DFT results

Ru(0001)-p(2×2)-O (θ = 1/4, hcp sites), surface Ru atom (bonded to H and 9 Ru; 1.2 Å below the adsorbate-free surface's top heavy atom) beside intact adsorbed 2,2,6,6-tetramethyl-3,5-heptanedione (enol), coverage = 0.57/nm2 | RPBE ΔSCF on r2SCAN+rVV10 geometries (remark: its lab check passed, but had no case like this) | core-level Ru 3d5/2 binding energy (from the Fermi level, calibrated to one measured line) 279.54 eV | core-level Ru 3d5/2 binding-energy shift (relative to the substrate's own line) -0.46 eV